rocksalt PbSe, +2% biaxial (001) strain at constant perpendicular cell length by GFN1-xTB (tight binding) => energy relative to the unstrained cell 17.76 meV/atom, mean in-plane stress, positive in tension 5.199 GPa
rhombohedral Al4C3, (0001) in-plane biaxial strain of +3% by CHGNet 0.3.0 (machine-learned potential) => energy relative to the unstrained cell 19.80 meV/atom, mean in-plane stress, positive in tension 8.947 GPa
SiO2 (Pccn), +3% biaxial strain in the (100) plane, other dimensions held by DFT-r2SCAN (remark: doubtful) => energy relative to the unstrained cell 20.37 meV/atom
La4PbSb2 (I-42d), +2.4% biaxial strain in the (001) plane by SevenNet-0 (machine-learned potential) => energy relative to the unstrained cell 9.520 meV/atom, mean in-plane stress, positive in tension 1.824 GPa